Within r2SCAN meta-GGA, WSi2N4 (P-6m2) is found to have a computed energy band gap of 2.18 eV.
Within r2SCAN meta-GGA, rhombohedral Cs₆MgTl₆Ge₆ (R3̄) is found to have a computed energy band gap of 1.07 eV.
monoclinic Mo₂Si₂O₇ (P2₁/c) was studied in r2SCAN+U, where its computed energy band gap equals 3.81 eV.
Within HSE06 hybrid DFT, tetragonal Tl₃InTe₄ (I4̄2m) is found to have a computed energy band gap of 0.34 eV.